First-principles data

We ran hybrid DFT (HSE06) on N on O's site with added F near the interface of amorphous Al2O3 on amorphous InGaZnO4 (0.2 Å into the amorphous InGaZnO4 from interface 1) (remark: one site in one model; includes a wider rearrangement of the stack; its depth differs with its charge; an unsure charge correction; not checked against measurements) and found that its binding energy (positive if bound) relative to a free F atom (charge +5 before and after) is 2.40 eV.
We ran rev-vdW-DF2//r2SCAN+rVV10 on the etch step *OH + *OH → *O + H2O(g) (H2O forming from OH and a neighbouring OH; once the site has reacted with 2 HBr) on bare amorphous HfO2 (1.19 nm² cell) (remark: not checked against measurements; a higher saddle may lie on the way; one patch of a glass that a learned potential made; the initial surface may have a lower form) and found that its overall barrier (largest rise from any state to a later one, desorption included) is 1.57 eV.
We ran binary-encounter-Bethe (BEB) theory on G0W0 levels//ωB97X-D3(BJ) on gaseous Zr(NEtMe)2 (name: bis(ethylmethylamido)zirconium) (remark: not checked against measurements; a ground state's spin is unsure; spin-contaminated) and found that its total electron-impact ionization cross section at 50 eV is 29.5 Å², its total electron-impact ionization cross section at 70 eV is 30.4 Å², its total electron-impact ionization cross section at 100 eV is 29.1 Å², its total electron-impact ionization cross section at 200 eV is 22.6 Å², its total electron-impact ionization cross section at 500 eV is 13.0 Å² and its total electron-impact ionization cross section at 1000 eV is 7.86 Å².
When a top In atom (originally bonded to 3 O and 3 F) carrying 1 THF on fluorinated bixbyite In2O3(111), with 3.4 F per nm² (1.78 nm² cell) is calculated with r2SCAN+rVV10 (remark: a state may be metastable), the Bader charge of the In atom is 2.03 e, the total Bader charge of the ligands is 0.09 e, the outward displacement of the In atom is 0.25 Å, the length of the In atom's shortest bond to the surface is 2.14 Å and the number of the In atom's remaining bonds to the surface is 6.
We ran transition-state theory on RPBE with PBEsol's prefactor on a single Mo atom adsorbed on the Ti(0001) surface at a biaxial tensile strain of 3% (remark: not checked against measurements; functionals disagree on its spin; only a scale, as the barrier is under 3 kT) and found that its rate per path of hopping in the easiest direction (400 °C) is 1.4e+11 s⁻¹.
We ran DFT (r2SCAN) on layered h-AlN (constrained flat) with 12.5 cat.% Ca and charge-compensating nitrogen vacancies (4.17% of N sites) (zero pressure, one Al42Ca6N46 SQS) (remark: not checked against measurements) and found that its energy relative to the wurtzite phase is 191.1 meV per formula unit.
When In on Si's site next to S on Si's site in diamond cubic Si in Fd-3m (charge 0, spin 1/2, about C3v symmetry, nucleus: Si with 4 Si at 2.35 to 2.36 Å, 5.86 Å from the atom with the most spin, mean of 3 alike) is calculated with DD-PBE0 on HSE06 geometries (remark: probably depends on the cell's size), the net spin on the atom (in its Voronoi cell) is 0.004 electrons.
When interstitial H (charge -1; 8.9 Å into the Si0.75Ge0.25 from the interface; nearest its centre are H at 0.0 Å, Si at 1.7 Å and Si at 2.4 Å) in a stack of Si0.75Ge0.25(001)/SiO2 heterostructure with the Si0.75Ge0.25 epitaxially strained to Si is calculated with PBEsol on HSE06 geometries (remark: atoms' shifts narrowly missed their lab check; one small model of the interface; the alloy is an ordered stand-in), the initial-state Si 2p binding-energy shift caused by the defect (mean over 2 atoms 2.9 Å from the defect's centre) is -0.24 eV, the initial-state Ge 2p binding-energy shift caused by the defect (one atom 4.2 Å from the defect's centre) is -0.58 eV, the initial-state Si 2p binding-energy shift caused by the defect (mean over 2 atoms 4.3 Å from the defect's centre) is -0.24 eV and the initial-state Ge 2p binding-energy shift caused by the defect (mean over 3 atoms 4.5 Å from the defect's centre) is -0.22 eV.